First-principles data

HSE12s predicts that the Cu-Fe compound Cu5Fe (Cmmm, No. 65) has a density of states within about 0.2 eV of the Fermi energy of 0.239 states/eV per atom, a degree of spin polarisation around E_F of -5.31 % and a highest spin magnetic moment among all atomic sites of 3.675 μ_B.
TASK gives Sr2ZrO2Se2 (I4/mmm, No. 139) a harmonic average of the effective mass of holes over crystal directions of 0.508 m_0 and a median optical transition energy E_med of 7.734 eV.